Task: estimate the HSE result for In on Si's site with added H near the interface of SiO2 on Si(001) (3.6 Å into the Si from interface 1) (remark: one site in one model; shallow levels aren't counted).
Answer: charge state stable for all Fermi levels in the Si band gap 0.00 e

Q: What does HISS give for near-interface O vacancy in HfO$_{2}$/Si(001) (HfO$_{2}$/Si(001) interface 1 (upper Si face), 2.7 Å into the a-HfO$_{2}$, site coordinated by 3 Hf) (remark: one site in one model; shallow levels aren't counted; a nearby site is lower; a lower state of another sort isn't counted; a lower structure may be missing)?
A: The charge state stable for all Fermi levels in the Si band gap is 2 e.

Task: estimate the r²SCAN result for H interstitial near the Si$_{4}$O$_{5}$N$_{2}$–Si(001) interface (depth of 1.9 Å in amorphous Si$_{4}$O$_{5}$N$_{2}$ from interface 2, 1 N neighbor(s) in charge state +1, 1 Si neighbor(s) in charge state -1) (remark: one site in one model; shallow levels aren't counted).
Answer: charge state stable for all Fermi levels in the Si band gap 1 e